compound & space group & system & theory & remark & result \\
\hline
clean α-Al₂O₃(0001) surface & - & F atom (bonded to C; one of 7 alike) of intact adsorbed octafluorocyclobutane, areal coverage of 0.73 per square nanometer & r²SCAN on r²SCAN+rVV10 geometries & - & Bader charge of F (ground state) -0.64 e; range of the initial-state F 1s shifts over the like atoms (highest less lowest) 0.36 eV \\
quartz (silica) & P3₂21 & zirconium-fluorine pair (Zr(Si)–Fᵢ), charge -1, atom: F with 1 Zr at 2.01 Å and 3 O at 2.49 to 2.56 Å, part of the defect & DFT (r2SCAN) & - & Bader charge of F (ground state) -0.78 e \\
pristine ruthenium (0001) substrate & - & F atom (bonded to 3 Ru of the surface; one of 3 alike) of the adsorbed product of the step WF4* → WF3* + F* (earlier: WF6 dissociates at its bond to F, then the fragment gives F to the face), areal coverage of 0.99 per square nanometer & r²SCAN on r²SCAN+rVV10 geometries & the product may have lower forms & Bader charge of F (ground state) -0.64 e; Bader charge of F (with the core hole, counting its charge) -0.04 e; adsorbate's gain of Bader electrons with the core hole (which overstates the charge transfer) 0.46; range of the initial-state F 1s shifts over the like atoms (highest less lowest) 0.14 eV \\
bare, unpassivated (001) surface of the C54 polymorph of TiSi₂ & - & F atom (in F4W; bonded to W, and to Ti of the surface; one of 2 alike) of reacted WF6 (split into F4W (on Si and Ti), F (on Si and Ti) and F (on Ti)), areal coverage of 0.64 per square nanometer & r²SCAN on r²SCAN+rVV10 geometries & the thin slab distorts; the surface is metastable, as it has a lower form; other products may be lower & Bader charge of F (ground state) -0.71 e; Bader charge of F (with the core hole, counting its charge) -0.03 e; adsorbate's gain of Bader electrons with the core hole (which overstates the charge transfer) 0.65; range of the initial-state F 1s shifts over the like atoms (highest less lowest) 0.11 eV \\